Relaxed structures from a DFT study of interstitial As at the 30° Shockley partial in Si (Fd-3m)

They can include metastable forms and reference structures, such as a clean host or a free molecule. Learned potentials proposed many of the starting structures, and made any amorphous part.

The defect in the perfect supercell (AsSi576, charge +1), relaxed in r2SCAN:
577
Lattice="20.0042 -18.8602 0 20.0042 18.8602 0 0 0 15.3993" pbc="T T T"
Si 20.003 -16.498 0
Si 22.225 -15.715 0
Si 15.557 -13.356 0
Si 22.221 -13.358 0.001
Si 17.78 -12.571 0
Si 24.444 -12.574 0.002
Si 11.114 -10.212 0
Si 17.777 -10.214 0
Si 24.425 -10.217 0.009
Si 13.336 -9.427 0
Si 19.999 -9.428 0.001
Si 26.64 -9.424 0.022
Si 13.336 -7.07 0
Si 20 -7.072 0
Si 26.659 -7.068 0.001
Si 8.893 -6.283 0
Si 15.558 -6.285 0
Si 22.221 -6.284 0.001
Si 28.874 -6.253 0.029
Si 8.892 -3.926 0
Si 15.559 -3.928 0
Si 22.224 -3.927 0
Si 28.886 -3.902 0.006
Si 35.575 -3.904 0.004
Si 4.448 -3.142 0
Si 11.114 -3.142 0
Si 17.781 -3.143 0
Si 24.445 -3.138 0.001
Si 31.112 -3.136 0.006
Si 4.444 -0.785 0
Si 11.114 -0.785 0
Si 17.783 -0.787 0
Si 24.448 -0.781 0
Si 37.789 -0.774 0.001
Si 0.004 0.007 0
Si 6.667 -0.003 0
Si 13.337 0 -0.001
Si 20.004 0.001 0
Si 26.669 0.008 0.001
Si 33.341 0.007 0.002
Si 6.662 2.353 0
Si 20.007 2.359 0
Si 26.672 2.365 0
Si 33.34 2.364 0
Si 8.885 3.132 -0.001
Si 15.563 3.131 0.004
Si 22.228 3.146 0
Si 28.894 3.149 0
Si 35.563 3.147 0
Si 8.874 5.486 0.007
Si 15.576 5.485 0.007
Si 22.231 5.503 0
Si 28.896 5.506 0
Si 11.103 6.24 0.015
Si 17.791 6.284 0.001
Si 24.453 6.291 0
Si 31.118 6.291 0
Si 17.803 8.641 0.008
Si 24.455 8.648 0
Si 20.02 9.434 0.003
Si 26.676 9.435 0
Si 20.011 11.791 0.001
Si 26.675 11.791 0
Si 15.593 12.605 0
Si 22.233 12.578 0
Si 22.23 14.935 0
Si 17.795 15.731 0
Si 11.08 8.581 0.058
Si 13.412 9.46 0.128
Si 13.392 11.8 0.098
Si 18.892 -15.713 1.925
Si 18.889 -13.357 1.926
Si 25.553 -13.359 1.927
Si 14.447 -12.57 1.925
Si 21.111 -12.572 1.926
Si 14.445 -10.213 1.924
Si 21.103 -10.215 1.928
Si 27.763 -10.219 1.933
Si 10.004 -9.426 1.924
Si 16.667 -9.428 1.925
Si 23.322 -9.427 1.933
Si 10.003 -7.069 1.925
Si 16.668 -7.071 1.925
Si 23.33 -7.07 1.927
Si 29.999 -7.058 1.934
Si 12.225 -6.284 1.925
Si 18.89 -6.286 1.925
Si 25.551 -6.281 1.929
Si 5.559 -3.926 1.925
Si 12.225 -3.927 1.925
Si 18.892 -3.929 1.925
Si 25.556 -3.923 1.925
Si 32.227 -3.902 1.933
Si 7.781 -3.142 1.925
Si 14.448 -3.143 1.925
Si 21.113 -3.141 1.925
Si 27.775 -3.127 1.933
Si 34.455 -3.131 1.929
Si 1.112 -0.782 1.925
Si 7.78 -0.785 1.925
Si 14.449 -0.786 1.924
Si 21.116 -0.784 1.925
Si 27.78 -0.772 1.928
Si 34.453 -0.775 1.927
Si 3.335 0.002 1.925
Si 10.003 -0.002 1.926
Si 16.672 -0.005 1.927
Si 23.337 0.004 1.925
Si 30.004 0.006 1.925
Si 36.676 0.007 1.926
Si 3.332 2.359 1.925
Si 10.002 2.355 1.926
Si 16.675 2.351 1.928
Si 23.34 2.361 1.925
Si 30.006 2.364 1.924
Si 36.673 2.363 1.926
Si 5.554 3.143 1.926
Si 12.229 3.13 1.929
Si 18.896 3.143 1.926
Si 25.561 3.149 1.925
Si 32.228 3.149 1.925
Si 12.227 5.484 1.939
Si 18.901 5.501 1.927
Si 25.563 5.506 1.925
Si 32.229 5.506 1.925
Si 7.772 6.284 1.93
Si 14.455 6.256 1.933
Si 21.122 6.289 1.926
Si 27.785 6.292 1.924
Si 21.128 8.646 1.928
Si 27.787 8.649 1.924
Si 16.709 9.435 1.936
Si 23.348 9.434 1.926
Si 16.679 11.792 1.932
Si 23.343 11.791 1.925
Si 18.902 12.58 1.926
Si 25.565 12.577 1.925
Si 18.898 14.937 1.926
Si 21.12 15.722 1.925
Si 29.977 -9.412 1.963
Si 32.212 -6.253 1.954
Si 14.511 8.607 2.017
Si 20.003 -16.499 3.85
Si 11.114 -10.212 3.849
Si 13.335 -9.427 3.849
Si 13.335 -7.07 3.85
Si 8.893 -6.284 3.85
Si 15.558 -6.286 3.85
Si 8.893 -3.927 3.85
Si 15.559 -3.929 3.849
Si 22.224 -3.926 3.85
Si 4.449 -3.14 3.85
Si 17.782 -3.146 3.85
Si 4.446 -0.783 3.85
Si 17.785 -0.79 3.85
Si 24.448 -0.781 3.85
Si 0.001 0.004 3.85
Si 6.669 0.002 3.85
Si 20.005 0.001 3.85
Si 6.667 2.359 3.85
Si 20.008 2.358 3.85
Si 8.89 3.142 3.85
Si 22.229 3.146 3.85
Si 28.894 3.15 3.849
Si 28.896 5.506 3.849
Si 24.454 6.291 3.85
Si 31.118 6.291 3.85
Si 24.459 8.648 3.849
Si 26.679 9.434 3.85
Si 26.676 11.791 3.85
Si 22.231 14.935 3.85
Si 22.225 -15.715 3.85
Si 15.557 -13.355 3.85
Si 22.221 -13.358 3.851
Si 17.779 -12.571 3.85
Si 24.443 -12.572 3.852
Si 17.774 -10.214 3.851
Si 24.437 -10.215 3.853
Si 19.995 -9.428 3.852
Si 26.658 -9.426 3.856
Si 20 -7.071 3.851
Si 26.666 -7.069 3.851
Si 22.221 -6.283 3.851
Si 28.886 -6.275 3.856
Si 28.89 -3.917 3.853
Si 35.567 -3.922 3.851
Si 11.115 -3.143 3.85
Si 24.445 -3.138 3.85
Si 31.111 -3.126 3.856
Si 11.115 -0.786 3.85
Si 31.116 -0.771 3.853
Si 37.787 -0.78 3.85
Si 13.338 -0.005 3.852
Si 26.669 0.011 3.852
Si 33.34 0.008 3.852
Si 13.34 2.35 3.854
Si 26.672 2.366 3.85
Si 33.34 2.365 3.85
Si 15.564 3.131 3.855
Si 35.562 3.148 3.85
Si 8.887 5.5 3.852
Si 15.57 5.487 3.858
Si 22.233 5.503 3.85
Si 11.11 6.283 3.853
Si 17.789 6.285 3.851
Si 11.114 8.64 3.86
Si 17.806 8.643 3.86
Si 13.331 9.435 3.87
Si 20.024 9.434 3.855
Si 13.343 11.792 3.856
Si 20.012 11.791 3.851
Si 15.564 12.581 3.852
Si 22.233 12.578 3.85
Si 17.785 15.723 3.85
Si 18.892 -15.714 5.775
Si 18.889 -13.357 5.775
Si 25.556 -13.358 5.775
Si 14.446 -12.569 5.775
Si 21.111 -12.571 5.775
Si 14.444 -10.213 5.775
Si 21.105 -10.214 5.775
Si 27.778 -10.215 5.775
Si 10.005 -9.427 5.775
Si 16.665 -9.428 5.775
Si 23.326 -9.427 5.775
Si 30.002 -9.426 5.775
Si 10.004 -7.07 5.775
Si 16.667 -7.071 5.775
Si 23.333 -7.07 5.775
Si 30.005 -7.068 5.774
Si 12.226 -6.285 5.775
Si 18.89 -6.286 5.775
Si 25.555 -6.281 5.775
Si 32.226 -6.278 5.776
Si 5.56 -3.926 5.774
Si 12.226 -3.929 5.775
Si 18.892 -3.93 5.775
Si 25.557 -3.924 5.775
Si 32.23 -3.92 5.773
Si 7.782 -3.141 5.775
Si 14.449 -3.146 5.775
Si 21.113 -3.141 5.775
Si 27.776 -3.131 5.774
Si 34.453 -3.135 5.774
Si 1.113 -0.782 5.774
Si 7.78 -0.784 5.774
Si 14.451 -0.791 5.775
Si 21.116 -0.784 5.775
Si 27.78 -0.775 5.775
Si 34.453 -0.778 5.774
Si 3.335 0.003 5.774
Si 10.003 0 5.775
Si 16.674 -0.008 5.775
Si 23.337 0.004 5.775
Si 30.001 0.014 5.775
Si 36.675 0.006 5.775
Si 16.678 2.347 5.775
Si 3.333 2.36 5.775
Si 10.002 2.357 5.774
Si 23.34 2.361 5.775
Si 30.005 2.368 5.775
Si 36.673 2.362 5.775
Si 5.556 3.145 5.775
Si 12.226 3.14 5.775
Si 18.897 3.142 5.775
Si 32.228 3.15 5.775
Si 25.561 3.151 5.775
Si 12.226 5.498 5.774
Si 18.901 5.499 5.775
Si 25.564 5.507 5.775
Si 32.228 5.506 5.775
Si 7.775 6.287 5.775
Si 14.449 6.281 5.774
Si 21.123 6.288 5.775
Si 27.786 6.291 5.775
Si 14.455 8.64 5.774
Si 21.136 8.646 5.774
Si 27.788 8.648 5.774
Si 16.678 9.433 5.774
Si 23.353 9.435 5.775
Si 16.677 11.79 5.775
Si 23.344 11.791 5.775
Si 18.899 12.579 5.774
Si 25.566 12.578 5.775
Si 18.897 14.936 5.774
Si 21.119 15.721 5.774
Si 20.003 -16.499 7.699
Si 22.225 -15.715 7.699
Si 15.557 -13.355 7.7
Si 22.221 -13.358 7.699
Si 17.778 -12.571 7.7
Si 24.443 -12.572 7.698
Si 11.114 -10.212 7.7
Si 17.774 -10.214 7.699
Si 24.437 -10.215 7.697
Si 13.335 -9.427 7.7
Si 19.995 -9.428 7.698
Si 26.659 -9.426 7.694
Si 13.336 -7.07 7.7
Si 20 -7.071 7.7
Si 26.666 -7.069 7.699
Si 8.893 -6.284 7.7
Si 15.558 -6.286 7.7
Si 22.222 -6.283 7.699
Si 28.886 -6.274 7.692
Si 8.893 -3.927 7.699
Si 15.559 -3.929 7.701
Si 22.224 -3.926 7.7
Si 28.891 -3.917 7.696
Si 35.567 -3.922 7.697
Si 4.449 -3.14 7.699
Si 11.115 -3.143 7.699
Si 17.782 -3.146 7.7
Si 24.445 -3.138 7.699
Si 31.111 -3.126 7.689
Si 4.447 -0.783 7.699
Si 11.115 -0.786 7.699
Si 17.785 -0.79 7.7
Si 24.448 -0.781 7.7
Si 31.116 -0.771 7.696
Si 37.787 -0.78 7.699
Si 0.002 0.004 7.699
Si 6.669 0.002 7.699
Si 13.339 -0.005 7.698
Si 20.005 0 7.7
Si 26.669 0.01 7.699
Si 33.34 0.008 7.698
Si 6.667 2.359 7.699
Si 13.34 2.35 7.696
Si 20.008 2.358 7.7
Si 26.672 2.366 7.7
Si 33.34 2.365 7.699
Si 8.89 3.142 7.699
Si 15.564 3.132 7.695
Si 22.23 3.146 7.7
Si 28.894 3.15 7.701
Si 35.562 3.148 7.699
Si 8.887 5.5 7.698
Si 15.569 5.488 7.691
Si 22.233 5.503 7.699
Si 28.896 5.506 7.701
Si 11.111 6.283 7.696
Si 17.789 6.285 7.698
Si 24.454 6.291 7.7
Si 31.118 6.291 7.7
Si 11.114 8.64 7.689
Si 17.806 8.643 7.689
Si 24.459 8.648 7.7
Si 13.331 9.435 7.679
Si 20.024 9.434 7.694
Si 26.68 9.434 7.7
Si 13.344 11.792 7.696
Si 20.011 11.791 7.698
Si 26.676 11.791 7.699
Si 15.564 12.581 7.697
Si 22.233 12.578 7.699
Si 22.231 14.935 7.699
Si 17.786 15.723 7.698
Si 14.511 8.608 9.533
Si 18.892 -15.713 9.624
Si 18.889 -13.357 9.624
Si 25.553 -13.359 9.622
Si 14.447 -12.57 9.625
Si 21.111 -12.572 9.624
Si 14.445 -10.213 9.625
Si 21.103 -10.215 9.621
Si 27.763 -10.219 9.616
Si 10.004 -9.426 9.625
Si 16.667 -9.428 9.625
Si 23.322 -9.427 9.617
Si 29.977 -9.411 9.586
Si 10.003 -7.069 9.625
Si 16.668 -7.071 9.625
Si 23.33 -7.07 9.624
Si 29.999 -7.057 9.615
Si 12.225 -6.284 9.625
Si 18.891 -6.286 9.625
Si 25.552 -6.281 9.621
Si 32.212 -6.253 9.597
Si 5.559 -3.926 9.624
Si 12.226 -3.927 9.625
Si 18.892 -3.929 9.625
Si 25.556 -3.923 9.624
Si 32.227 -3.903 9.612
Si 7.782 -3.142 9.624
Si 14.448 -3.143 9.625
Si 21.113 -3.141 9.625
Si 27.775 -3.127 9.616
Si 34.455 -3.132 9.62
Si 1.112 -0.782 9.624
Si 7.78 -0.785 9.624
Si 14.449 -0.786 9.625
Si 21.116 -0.784 9.625
Si 27.78 -0.773 9.623
Si 34.453 -0.776 9.622
Si 3.335 0.002 9.624
Si 10.003 -0.001 9.624
Si 16.673 -0.005 9.623
Si 23.337 0.004 9.625
Si 30.005 0.005 9.624
Si 36.676 0.007 9.623
Si 3.332 2.36 9.624
Si 10.002 2.355 9.623
Si 16.676 2.351 9.621
Si 23.34 2.361 9.625
Si 30.006 2.363 9.626
Si 36.673 2.363 9.624
Si 5.555 3.143 9.624
Si 12.229 3.131 9.621
Si 18.896 3.143 9.624
Si 25.561 3.149 9.625
Si 32.229 3.148 9.625
Si 12.227 5.485 9.61
Si 18.902 5.5 9.622
Si 25.564 5.506 9.625
Si 32.229 5.505 9.625
Si 7.772 6.284 9.62
Si 14.455 6.257 9.617
Si 21.123 6.289 9.623
Si 27.785 6.291 9.625
Si 21.128 8.646 9.621
Si 27.787 8.648 9.626
Si 16.709 9.436 9.613
Si 23.348 9.434 9.623
Si 16.678 11.792 9.618
Si 23.343 11.791 9.624
Si 18.902 12.58 9.623
Si 25.565 12.577 9.624
Si 18.898 14.937 9.622
Si 21.121 15.721 9.623
Si 13.411 9.462 11.423
Si 20.003 -16.497 11.549
Si 22.225 -15.714 11.549
Si 15.557 -13.356 11.55
Si 22.221 -13.358 11.549
Si 17.779 -12.571 11.55
Si 24.444 -12.574 11.547
Si 11.114 -10.212 11.55
Si 17.777 -10.214 11.55
Si 24.425 -10.217 11.541
Si 13.336 -9.427 11.55
Si 19.999 -9.428 11.549
Si 26.639 -9.424 11.527
Si 13.336 -7.07 11.55
Si 26.659 -7.068 11.55
Si 8.893 -6.283 11.549
Si 15.558 -6.285 11.55
Si 22.222 -6.284 11.55
Si 28.875 -6.254 11.522
Si 8.892 -3.926 11.549
Si 15.559 -3.928 11.55
Si 22.224 -3.927 11.55
Si 28.884 -3.903 11.542
Si 35.576 -3.904 11.545
Si 4.448 -3.142 11.549
Si 11.114 -3.142 11.549
Si 17.781 -3.144 11.55
Si 24.445 -3.138 11.549
Si 31.11 -3.136 11.537
Si 4.444 -0.785 11.549
Si 11.114 -0.785 11.549
Si 17.783 -0.787 11.549
Si 24.448 -0.781 11.55
Si 37.79 -0.774 11.548
Si 0.004 0.007 11.549
Si 6.667 -0.002 11.549
Si 13.337 0 11.55
Si 20.004 0.001 11.55
Si 26.669 0.008 11.549
Si 33.341 0.006 11.548
Si 6.662 2.353 11.549
Si 20.007 2.358 11.549
Si 26.672 2.365 11.55
Si 33.34 2.363 11.55
Si 8.885 3.132 11.55
Si 15.563 3.131 11.545
Si 22.228 3.146 11.55
Si 28.895 3.149 11.55
Si 35.563 3.147 11.549
Si 8.875 5.487 11.542
Si 15.576 5.485 11.542
Si 22.231 5.503 11.549
Si 28.896 5.506 11.55
Si 11.104 6.242 11.534
Si 17.791 6.284 11.548
Si 24.453 6.291 11.549
Si 31.118 6.291 11.55
Si 11.081 8.583 11.491
Si 17.803 8.641 11.541
Si 24.455 8.648 11.549
Si 20.02 9.434 11.546
Si 26.676 9.434 11.55
Si 13.392 11.802 11.455
Si 20.011 11.791 11.548
Si 26.675 11.791 11.549
Si 22.233 12.578 11.549
Si 22.23 14.934 11.549
Si 17.795 15.732 11.547
Si 20 -7.072 11.55
Si 31.118 -0.776 11.552
Si 13.336 2.357 11.552
Si 15.593 12.606 11.55
Si 18.892 -15.714 13.474
Si 18.89 -13.357 13.474
Si 25.545 -13.37 13.474
Si 14.447 -12.57 13.474
Si 21.112 -12.572 13.475
Si 27.663 -10.251 13.474
Si 14.446 -10.213 13.474
Si 21.108 -10.215 13.475
Si 10.004 -9.426 13.474
Si 16.668 -9.428 13.475
Si 23.329 -9.427 13.475
Si 29.851 -9.399 13.475
Si 10.003 -7.069 13.474
Si 16.668 -7.071 13.475
Si 23.331 -7.07 13.475
Si 29.892 -7.059 13.476
Si 12.225 -6.284 13.474
Si 18.89 -6.285 13.475
Si 25.552 -6.28 13.475
As 32.228 -6.335 13.476
Si 5.558 -3.926 13.474
Si 12.225 -3.927 13.474
Si 18.892 -3.929 13.475
Si 25.555 -3.923 13.475
Si 32.23 -3.886 13.471
Si 7.781 -3.141 13.474
Si 14.448 -3.143 13.474
Si 21.113 -3.141 13.475
Si 27.775 -3.131 13.474
Si 34.465 -3.137 13.473
Si 1.112 -0.782 13.474
Si 7.78 -0.784 13.474
Si 14.448 -0.786 13.474
Si 21.115 -0.784 13.475
Si 27.78 -0.775 13.475
Si 34.449 -0.777 13.474
Si 3.334 0 13.474
Si 10.003 0.001 13.474
Si 16.672 -0.003 13.474
Si 23.337 0.004 13.475
Si 30.003 0.008 13.475
Si 36.676 0.004 13.474
Si 3.328 2.355 13.474
Si 10.004 2.358 13.474
Si 16.674 2.354 13.474
Si 23.339 2.361 13.475
Si 30.006 2.365 13.475
Si 36.673 2.362 13.474
Si 5.549 3.135 13.474
Si 18.895 3.143 13.474
Si 25.561 3.149 13.475
Si 32.229 3.148 13.475
Si 12.226 3.152 13.474
Si 12.226 5.517 13.474
Si 18.9 5.5 13.474
Si 25.563 5.506 13.474
Si 32.229 5.505 13.475
Si 14.468 6.243 13.474
Si 7.765 6.258 13.474
Si 21.121 6.289 13.474
Si 27.785 6.291 13.474
Si 14.519 8.585 13.474
Si 21.124 8.646 13.474
Si 27.786 8.648 13.474
Si 12.222 9.279 13.474
Si 16.725 9.449 13.474
Si 23.345 9.434 13.474
Si 16.686 11.803 13.474
Si 23.342 11.791 13.474
Si 18.907 12.584 13.474
Si 25.564 12.577 13.474
Si 18.9 14.94 13.474
Si 21.122 15.722 13.474
Si 31.118 -0.776 15.397
Si 13.336 2.356 15.397
